DFT (r2SCAN) predicts that PrZn11 (I41/amd) has a free-carrier plasma frequency of 3.75 eV, a square root of the mean-square Fermi velocity of 6.01 ×10⁵ m/s, an interconnect figure of merit ρλ of 23.3 ×10⁻¹⁶ Ω m², a plasma frequency along the direction where it is lowest of 3.52 eV, an ωp,max of 4.17 eV and a best-axis ρλ of 20.2 ×10⁻¹⁶ Ω m².
hybrid DFT (HSE06) predicts that RbKNiBr4 (P21/m, #11) has a max. abs. magnetic moment per Ni atom (within atomic spheres) of 1.65 μB.
r2SCAN+U predicts that MgTi3V5O16 (P1) has a K0 of 130 GPa.
r2SCAN+rVV10 predicts that Ge2P2S6 (Pc) has a valence-band density-of-states effective mass of 2.0 m₀, an effective DOS Nv (T = 300 K) of 7.1e+19 per cm³ and an E(VB) − E(VB−1) of 0.01 eV.
DFT (r2SCAN) predicts that V4AlGeC2 (P-6m2, #187) has a ⟨ε2^inter⟩ (800–2500 nm) of 33.
DFT (r2SCAN) predicts that ZrNbMoIr (F-43m, #216) has a free-carrier plasma frequency of 3.56 eV, a square root of the mean-square Fermi velocity of 5.38 ×10⁵ m/s and an interconnect figure of merit ρλ of 22.6 ×10⁻¹⁶ Ω m².
DFT (r2SCAN) predicts that Ti3Si2 (P4/mbm, #127) has a partial DOS of Ti 3d states at EF per eV and Ti atom of 1.09 and a partial DOS of Si 3p states at EF per eV and Si atom of 0.11.
DFT (r2SCAN) gives Ba2Zn4GaAl3 (P-4m2) a K0 of 52 GPa.
r2SCAN+SOC gives AgNb2F11 (Ibam, #72) a spin-orbit-induced spin splitting in the valence band of 0.00 meV, a linear-in-k valence-band spin-splitting parameter of 0.00 eV Å, a magnitude of the conduction-band spin splitting of 0.00 meV and a conduction band spin splitting parameter αc of 0.00 eV Å.
DFT (r2SCAN) predicts that Ca5Ag2Cd (I4/mcm, #140) has a V/N of 30.4 Å3/atom.
r2SCAN+rVV10 gives SrAuSb (P-6m2, #187) an electronic density of states at the Fermi level N(EF) of 0.23 per eV per atom.
DFT (r2SCAN) gives CuFe2Rh3S8 (R3m) an effective mass of holes in the a–b plane of 3.7 m₀ and a hole eff. mass (c direction) of 1.4 m₀.
r2SCAN+U gives Ca2MnWO6 (R3, #146) a me* (∥ ab) of 5.8 m₀ and a c-axis electron effective mass of 7.1 m₀.
DFT (r2SCAN) gives Ti3Rh4Ga (Pmma, #51) a number of 3d electrons per titanium atom in filled states of 2.7, an occupied Ti 3d band centre relative to EF of -2.85 eV, a number of 4d electrons per rhodium atom in filled states of 8.3, an occupied Rh 4d band centre relative to EF of -3.43 eV, a number of 4s electrons per gallium atom in filled states of 1.2 and an occupied Ga 4s band centre relative to EF of -7.69 eV.
r2SCAN+SOC predicts that YAuO3 (Pbcm, #57) has a spin-orbit-induced spin splitting in the valence band of 0.00 meV, a linear-in-k valence-band spin-splitting parameter of 0.00 eV Å, a magnitude of the conduction-band spin splitting of 0.00 meV and a conduction band spin splitting parameter αc of 0.00 eV Å.
hybrid DFT (HSE06) predicts that Ca2PaNpO8 (P2/m, #10) has a computed lowest direct bandgap of 2.36 eV, a computed band gap with SOC of 2.14 eV and a computed minimum vertical band gap in the presence of SOC of 2.15 eV.
r2SCAN+rVV10 shifted to the HSE06 gap predicts that Cu2Ga2Se7Cl8 (C2/c, #15) has an index of refraction along b at a wavelength of 589 nm of 2.15, a refractive index nc at 589 nm of 2.19 and a refractive index at 589 nm normal to the bc plane of 2.39.
DFT (r2SCAN) gives CaAg2MgF6 (P21/c, #14) a B/G of 3.08, a longitudinal speed of sound of 4.90 km s⁻¹, a transverse sound velocity of 2.33 km s⁻¹, an average acoustic velocity of 2.63 km s⁻¹, a characteristic Debye temperature Θ of 329 K and a κph,min of 0.94 W/m-K.
DFT (r2SCAN) predicts that MnNi5Sb (P4/mmm) has an average net Bader charge per Mn atom of 0.70 e, an average net Bader charge per Ni atom of -0.18 e and an average net Bader charge per Sb atom of 0.22 e.
DFT (r2SCAN) gives YZn11Si (C2/m, #12) a dNN(Zn–Zn) of 2.51 angstrom, a shortest Zn–Si bond length of 2.56 angstrom and a shortest Y–Zn bond length of 3.10 angstrom.
DFT (r2SCAN) predicts that SrTaRuAs2 (I-4m2) has a main component Vzz of the EFG tensor at As of 8.68 ×10²¹ V/m², an EFG asymmetry (As) of 0.29, a size of the As NMR quadrupolar coupling CQ of 65.2 MHz and a max. NQR freq. (As) of 33.1 MHz.
r2SCAN+rVV10 predicts that Cs2CuI2Cl4 (I4/mmm) has an average net Bader charge per Cs atom of 0.87 e, an average net Bader charge per Cu atom of 0.92 e, an average net Bader charge per I atom of -0.03 e and an average net Bader charge per Cl atom of -0.65 e.
DFT (r2SCAN) predicts that MgCrB4 (P6/mmm, #191) has a product of resistivity and electron mean free path along the least favourable axis of 125 ×10⁻¹⁶ Ω m².
DFT (r2SCAN) gives Eu2BN2Br (R-3m, #166) an average QTAIM atomic volume of Eu of 20.6 Å^3, an average QTAIM atomic volume of B of 4.1 Å^3, an average QTAIM atomic volume of N of 22.1 Å^3 and an average QTAIM atomic volume of Br of 35.0 Å^3.
r2SCAN+rVV10 gives TaTeSe (P3m1, #156) a formation enthalpy of -0.63 eV per atom.
DFT (r2SCAN) gives Ca3Au3Ga8 (C2/m) a C_abs/V of a small sphere in water (400–700 nm) of 14 μm²/μm³ and a C_abs/V of a small sphere in water (700–1350 nm) of 3.5 μm²/μm³.
r2SCAN shifted to the HSE06 gap gives Sr3AgF7 (Cmcm, #63) a refractive index extrapolated to infinite wavelength of 1.50, a high-frequency dielectric constant ε∞ of 2.25, a refractive index at a wavelength of 589 nm of 1.51, a birefringence Δn at long wavelengths of 0.009, a birefringence at 589 nm of 0.009 and an Abbe value of 72.
DFT (r2SCAN) predicts that SrRhPb (C2/m) has an average net Bader charge per Sr atom of 1.36 e, an average net Bader charge per Rh atom of -0.92 e and an average net Bader charge per Pb atom of -0.44 e.
DFT (r2SCAN) gives Ca4Zn3Sn (R-3m, #166) an average net Bader charge per Ca atom of 1.31 e, an average net Bader charge per Zn atom of -1.14 e and an average net Bader charge per Sn atom of -1.80 e.
DFT (r2SCAN) gives K2NaZnB5O10 (C2/c, #15) a main component Vzz of the EFG tensor at Zn of 2.44 ×10²¹ V/m², an EFG asymmetry (Zn) of 0.85, a size of the Zn NMR quadrupolar coupling CQ of 7.19 MHz and a max. NQR freq. (Zn) of 1.95 MHz.
As measured, Fe3Si (DO3, Fm-3m) has a saturation moment per atom of 1.2 μB (extrapolated to 0 K). DFT (r2SCAN) gives triiron silicide (Pm-3n, #223) a magnetization M of 1.90 μB per atom.
DFT (r2SCAN) gives Ca5Y3S8 (R-3m, #166) (remark: metallic, and in good metals electrons carry most of the heat) a B/G of 1.47, a longitudinal speed of sound of 6.45 km s⁻¹, a transverse sound velocity of 3.85 km s⁻¹, an average acoustic velocity of 4.27 km s⁻¹, a characteristic Debye temperature Θ of 452 K and a κph,min of 1.0 W/m-K.